Simulation summary

With DFT (r2SCAN), we obtain for Ca$_{2}$ZnO$_{2}$Br$_{2}$ (C2/m) a mean distance from the Ca site to its 3 nearest neighbours of 2.277 Å. With DFT (r2SCAN), we obtain for Ca$_{2}$La$_{2}$O$_{2}$S$_{3}$ (C2/m) a mean distance from the Ca site to its 3 nearest neighbours of 2.383 Å.